First-principles data

BaIrGe2 (No. 166) by LDA => E_form -0.57 eV atom⁻¹
Ti2CS (No. 160) by SCAN (remark: doubtful: the average over energy may be far from the value at the Fermi level itself, and can even change the other way) => DOS near EF (about ±0.2 eV) 0.165 states/eV per atom